Relaxed structures from a DFT study of these cases:
- interstitial S in TiSi (Pnma)
- a neutral Si vacancy in TiSi (Pnma)
- S trapped at a vacancy of Si in TiSi (Pnma)
- a neutral Ti vacancy in TiSi (Pnma)
- S trapped at a vacancy of Ti in TiSi (Pnma)
- S migration by the interstitial mechanism in TiSi (Pnma)

They can include metastable forms, forms that only their symmetry keeps from distorting, and reference structures, such as a clean host or a free molecule. Many lattices were held, and may come from another functional. Learned potentials proposed many of the starting structures, and made any amorphous part.

A supercell (1 S, 48 Si and 48 Ti atoms), relaxed in r2SCAN:
97
Lattice="6.511 0 9.9845 6.511 0 -9.9845 6.511 10.8964 0" pbc="T T T"
Si 12.735 9.974 -8.204
Ti 10.925 8.142 -8.115
Si 6.785 0.908 -6.771
Ti 8.599 2.73 -6.828
Ti 8.625 6.349 -6.844
Si 13.304 8.161 -6.767
Si 10.051 4.537 -5.712
Si 10.052 8.168 -5.711
Ti 5.36 2.73 -5.64
Ti 11.87 6.357 -5.627
Ti 11.871 9.982 -5.64
Ti 7.643 0.908 -4.366
Ti 7.654 4.553 -4.363
Ti 14.165 8.16 -4.363
Si 9.481 6.354 -4.27
Si 9.487 9.988 -4.273
Si 9.465 2.742 -4.232
Si 15.976 9.971 -4.233
Si 6.224 2.744 -3.242
Si 6.222 6.355 -3.224
Si 12.733 6.358 -3.224
Si 12.735 9.969 -3.242
Ti 4.41 0.908 -3.131
Ti 10.92 0.908 -3.131
Ti 10.916 4.553 -3.134
Ti 10.907 8.169 -3.128
Si 6.824 0.908 -1.873
Ti 8.621 6.34 -1.864
Ti 15.132 6.373 -1.864
Ti 8.6 9.961 -1.876
Ti 8.638 2.713 -1.826
Si 6.824 4.557 -1.787
Si 13.304 4.558 -1.778
Si 6.793 8.155 -1.778
Si 13.334 8.156 -1.787
Ti 15.15 10 -1.826
Si 3.41 0.908 -0.772
Si 10.143 0.908 -0.728
Ti 5.306 2.874 -0.692
Si 3.483 4.581 -0.721
Si 10.074 4.556 -0.727
Si 9.994 8.132 -0.721
Si 16.585 8.157 -0.728
Ti 11.817 9.838 -0.691
Ti 11.911 2.746 -0.639
Ti 5.367 6.338 -0.635
Ti 11.877 6.374 -0.635
Ti 18.423 9.966 -0.639
S 5.712 0.908 0.396
Ti 1.105 0.908 0.633
Ti 7.675 4.527 0.644
Ti 14.143 4.569 0.64
Ti 7.633 8.144 0.64
Ti 14.186 8.186 0.644
Ti 7.925 0.908 0.653
Si 2.901 2.752 0.714
Si 9.569 2.766 0.723
Si 9.473 6.348 0.736
Si 15.984 6.365 0.736
Si 16.08 9.947 0.723
Si 9.412 9.96 0.714
Si 12.735 2.739 1.78
Si 6.226 6.333 1.782
Si 12.736 6.379 1.781
Ti 10.927 0.908 1.87
Si 6.257 2.772 1.865
Ti 4.387 4.526 1.86
Ti 10.925 4.57 1.87
Ti 10.898 8.187 1.86
Si 12.768 9.94 1.865
Ti 4.157 0.908 2.001
Ti 8.636 2.724 3.123
Ti 8.625 6.363 3.141
Ti 15.147 9.988 3.123
Si 13.304 4.552 3.217
Ti 8.599 9.982 3.156
Si 6.822 0.908 3.281
Si 6.812 4.564 3.261
Si 13.323 8.149 3.261
Si 10.059 0.908 4.275
Si 10.052 4.545 4.273
Si 10.052 8.176 4.272
Si 3.497 0.908 4.369
Ti 5.355 2.716 4.357
Ti 11.87 6.355 4.357
Ti 11.866 9.997 4.357
Ti 7.666 0.908 5.654
Si 9.487 2.725 5.712
Ti 7.664 4.541 5.651
Si 9.482 6.358 5.715
Ti 14.175 8.172 5.651
Si 6.219 2.73 6.765
Si 12.73 9.983 6.765
Ti 10.907 4.544 6.857
Ti 10.917 8.159 6.85
Ti 8.6 2.751 8.108
Si 6.799 0.908 8.203

A supercell (1 S, 47 Si and 48 Ti atoms), relaxed in r2SCAN:
96
Lattice="6.511 0 9.9845 6.511 0 -9.9845 6.511 10.8964 0" pbc="T T T"
Si 12.739 9.984 -8.221
Ti 10.914 8.172 -8.129
Si 6.78 0.908 -6.78
Ti 8.646 2.692 -6.832
Ti 8.622 6.354 -6.849
Si 13.316 8.176 -6.772
Si 10.053 4.543 -5.713
Si 10.056 8.172 -5.715
Ti 5.368 2.728 -5.636
Ti 11.879 6.354 -5.631
Ti 11.878 9.985 -5.636
Ti 7.705 0.908 -4.389
Ti 7.646 4.564 -4.358
Ti 14.157 8.149 -4.358
Si 9.478 6.368 -4.267
Si 9.478 9.992 -4.274
Si 9.441 2.801 -4.218
Si 15.952 9.912 -4.218
Ti 10.891 0.909 -3.216
Si 6.237 2.722 -3.23
Si 6.223 6.359 -3.216
Si 12.733 6.354 -3.216
Si 12.748 9.992 -3.229
Ti 4.405 0.909 -3.142
Ti 10.911 4.555 -3.132
Ti 10.913 8.181 -3.137
Ti 15.132 6.35 -1.856
Ti 8.621 6.363 -1.856
Ti 8.618 9.994 -1.864
Si 6.805 0.908 -1.787
Ti 8.616 2.728 -1.843
Si 6.797 4.544 -1.775
Si 13.31 4.537 -1.776
Si 6.799 8.176 -1.776
Si 13.308 8.169 -1.775
Ti 15.127 9.985 -1.843
Si 3.544 0.908 -0.732
Si 10.065 0.908 -0.749
Si 3.546 4.536 -0.725
Si 10.054 4.545 -0.723
Si 10.056 8.177 -0.725
Si 16.565 8.168 -0.724
Ti 5.37 2.721 -0.648
Ti 11.877 2.727 -0.649
Ti 5.369 6.357 -0.638
Ti 11.879 6.356 -0.638
Ti 11.881 9.993 -0.648
Ti 18.388 9.986 -0.649
Ti 1.143 0.908 0.632
Ti 7.662 0.908 0.624
Ti 7.658 4.54 0.639
Ti 14.169 4.54 0.636
Ti 7.659 8.174 0.636
Ti 14.169 8.173 0.639
Si 2.971 2.721 0.725
Si 9.485 2.723 0.717
Si 9.481 6.359 0.723
Si 15.992 6.354 0.723
Si 9.482 9.993 0.725
Si 15.996 9.991 0.717
Ti 4.414 0.908 1.847
Ti 10.917 0.908 1.848
Si 6.225 2.724 1.764
Si 12.739 2.729 1.763
Si 6.226 6.356 1.772
Si 12.737 6.357 1.772
Si 12.736 9.99 1.764
Ti 4.401 4.54 1.856
Ti 10.914 4.541 1.856
Ti 10.912 8.173 1.856
Ti 8.629 2.733 3.128
Ti 8.622 6.358 3.135
Ti 15.14 9.981 3.128
Si 6.832 0.908 3.199
Si 6.793 4.535 3.217
Si 13.316 4.537 3.212
Si 13.304 8.178 3.216
Ti 8.646 10.021 3.153
S 3.614 0.908 4.158
Si 10.058 0.908 4.263
Ti 5.338 2.695 4.337
Si 10.056 4.541 4.27
Si 10.053 8.17 4.271
Ti 11.849 10.018 4.337
Ti 11.88 6.359 4.353
Ti 7.653 0.908 5.62
Ti 7.653 4.535 5.628
Ti 14.164 8.179 5.628
Si 9.478 2.722 5.71
Si 9.478 6.345 5.718
Si 6.216 2.725 6.753
Ti 10.913 4.532 6.848
Si 12.726 9.989 6.752
Ti 10.912 8.158 6.852
Ti 8.618 2.72 8.121
Si 6.785 0.908 8.195

A supercell (1 S, 48 Si and 47 Ti atoms), relaxed in r2SCAN:
96
Lattice="6.511 0 9.9845 6.511 0 -9.9845 6.511 10.8964 0" pbc="T T T"
Ti 10.936 8.191 -8.121
Si 12.839 9.93 -8.149
Ti 8.616 2.762 -6.822
Ti 8.624 6.37 -6.848
Si 6.854 0.907 -6.709
Si 13.305 8.12 -6.724
Si 10.048 4.545 -5.71
Si 10.065 8.17 -5.717
Ti 5.377 2.723 -5.637
Ti 11.871 6.33 -5.619
Ti 11.888 9.989 -5.637
Ti 7.659 0.908 -4.316
Si 9.484 2.722 -4.269
Ti 7.661 4.544 -4.332
Si 9.483 6.358 -4.263
Ti 14.172 8.168 -4.331
Si 9.487 9.993 -4.292
Si 15.995 9.99 -4.269
Si 6.217 2.727 -3.216
Si 6.223 6.361 -3.208
Si 12.734 6.351 -3.208
Si 12.729 9.985 -3.216
Ti 4.397 0.908 -3.132
Ti 10.927 0.908 -3.144
Ti 10.914 4.539 -3.13
Ti 10.901 8.174 -3.123
Ti 8.61 2.743 -1.866
Ti 8.641 9.961 -1.906
Ti 15.121 9.969 -1.866
Si 6.791 0.908 -1.771
Si 6.786 4.541 -1.763
Si 13.313 4.532 -1.76
Ti 8.62 6.361 -1.849
Ti 15.131 6.35 -1.849
Si 6.802 8.18 -1.76
Si 13.297 8.171 -1.763
Si 9.979 0.908 -0.766
Si 3.478 0.908 -0.728
Ti 11.868 2.699 -0.662
Si 3.538 4.532 -0.689
Si 10.049 4.539 -0.716
Si 10.048 8.18 -0.689
Si 16.56 8.172 -0.716
Ti 18.379 10.013 -0.662
Ti 5.358 2.713 -0.643
Ti 5.367 6.362 -0.637
Ti 11.877 6.35 -0.637
Ti 11.869 9.999 -0.643
S 13.088 0.907 0.402
Ti 7.635 0.907 0.629
Ti 7.661 4.536 0.641
Ti 14.172 8.176 0.641
Si 2.855 2.686 0.708
Si 9.486 2.714 0.719
Ti 14.174 4.595 0.66
Si 9.501 6.342 0.735
Si 16.011 6.37 0.735
Ti 7.663 8.117 0.66
Si 9.366 10.026 0.708
Si 15.998 9.998 0.719
Ti 4.388 0.908 1.841
Ti 10.947 0.908 1.818
Si 6.21 2.724 1.756
Si 12.839 2.781 1.835
Si 6.212 6.337 1.782
Si 12.722 6.375 1.781
Si 12.72 9.988 1.755
Ti 4.39 4.53 1.855
Ti 10.936 4.521 1.863
Ti 10.901 8.182 1.855
Ti 8.62 2.726 3.125
Ti 8.624 6.342 3.137
Ti 15.131 9.986 3.125
Si 6.786 0.908 3.18
Si 6.794 4.528 3.216
Si 13.305 8.184 3.216
Ti 8.616 9.95 3.163
Si 13.304 4.593 3.26
Si 3.523 0.908 4.25
Si 10.07 0.908 4.243
Ti 5.353 2.717 4.329
Si 10.065 4.542 4.267
Si 10.048 8.167 4.275
Ti 11.863 9.995 4.329
Ti 11.871 6.381 4.365
Ti 7.648 0.908 5.554
Ti 7.662 4.542 5.628
Ti 14.173 8.17 5.628
Si 9.488 2.719 5.692
Si 9.483 6.354 5.722
Si 6.228 2.738 6.726
Si 12.739 9.974 6.726
Ti 10.901 4.538 6.861
Ti 10.915 8.173 6.854
Si 6.854 0.908 8.06
Ti 8.641 2.752 8.078

A supercell (1 S, 48 Si and 47 Ti atoms), relaxed in r2SCAN:
96
Lattice="6.511 0 9.9845 6.511 0 -9.9845 6.511 10.8964 0" pbc="T T T"
Si 12.726 9.989 -8.223
Ti 10.898 8.157 -8.119
Ti 8.602 2.715 -6.864
Ti 8.621 6.355 -6.854
Si 13.299 8.171 -6.774
Si 6.695 0.908 -6.696
Si 10.051 4.538 -5.721
Si 10.04 8.165 -5.707
Ti 5.352 2.751 -5.615
Ti 11.876 6.354 -5.627
Ti 11.863 9.961 -5.616
Ti 7.652 0.908 -4.352
Ti 7.648 4.546 -4.358
Ti 14.159 8.166 -4.358
Si 9.472 2.726 -4.273
Si 9.478 6.348 -4.266
Si 15.984 9.987 -4.273
Si 9.466 9.987 -4.249
Si 6.226 2.726 -3.212
Si 12.738 6.344 -3.218
Si 6.227 6.368 -3.217
Si 12.736 9.987 -3.212
Ti 4.394 0.908 -3.131
Ti 10.882 0.908 -3.147
Ti 10.93 4.514 -3.142
Ti 10.924 8.166 -3.148
Ti 8.622 2.726 -1.858
Ti 8.617 6.357 -1.862
Ti 15.128 6.355 -1.862
Ti 15.133 9.987 -1.858
Si 6.805 0.908 -1.771
Si 13.311 4.512 -1.782
Si 6.804 4.55 -1.78
Si 6.8 8.2 -1.783
Si 13.315 8.162 -1.78
Ti 8.591 10.046 -1.829
Si 3.552 4.567 -0.76
Si 10.062 8.146 -0.76
Si 3.653 0.908 -0.722
Si 10.065 0.908 -0.733
Ti 11.905 2.678 -0.655
Si 10.065 4.532 -0.727
Si 16.576 8.181 -0.727
Ti 18.416 10.035 -0.655
Ti 5.398 2.748 -0.628
Ti 11.892 6.335 -0.643
Ti 5.381 6.378 -0.643
Ti 11.909 9.964 -0.628
Ti 7.659 0.908 0.64
Ti 7.659 4.543 0.637
Ti 14.173 4.599 0.638
Ti 7.662 8.114 0.639
Ti 14.17 8.17 0.637
Si 9.49 2.727 0.72
Si 3.002 2.792 0.68
Si 9.495 6.347 0.713
Si 16.006 6.365 0.713
Si 9.514 9.921 0.68
Si 16.002 9.986 0.721
Si 1.677 0.908 1.334
Si 6.233 2.727 1.783
Si 12.726 2.723 1.762
Si 6.218 6.349 1.778
Si 12.729 6.364 1.778
Si 12.744 9.986 1.783
Ti 4.402 0.908 1.863
Ti 10.875 0.908 1.891
Ti 4.406 4.545 1.851
Ti 10.899 4.556 1.866
Ti 10.917 8.167 1.851
Ti 8.626 2.721 3.142
Ti 8.621 6.357 3.13
Ti 8.602 9.997 3.12
Ti 15.137 9.992 3.142
Si 6.794 0.908 3.218
Si 6.8 4.541 3.225
Si 13.299 4.542 3.211
Si 13.311 8.171 3.224
Si 3.555 0.908 4.282
Si 10.051 0.908 4.291
Si 10.041 4.547 4.278
Si 10.051 8.175 4.263
Ti 5.369 2.73 4.36
Ti 11.876 6.359 4.357
Ti 11.879 9.983 4.359
Ti 7.654 0.908 5.598
Ti 7.648 4.531 5.639
Ti 14.159 8.182 5.639
Si 9.466 2.725 5.736
Si 9.479 6.364 5.719
Si 6.252 2.637 6.818
Ti 10.924 4.546 6.837
Ti 10.93 8.198 6.843
Si 12.763 10.076 6.817
Ti 8.591 2.667 8.156
S 7.176 0.908 9.361
